Computed values

formula  case  theory  remark  C_Q (e²qQ/h) of ¹⁷O [MHz]
amorphous InGaZnO4 (cooled at 3 K/ps)  O atom (bonded to 2 In, 1 Ga and 1 Zn; 3.68 Å from the defect) at an O vacancy (charge 0; the missing O was bonded to 1 In, 1 Ga and 2 Zn; nearest metals Ga at 1.6 Å, Zn at 1.9 Å, Zn at 2.5 Å, In at 2.5 Å and Ga at 3.5 Å)  LAK on r2SCAN geometries  such values missed their lab check; a learned potential made the glass  -2.93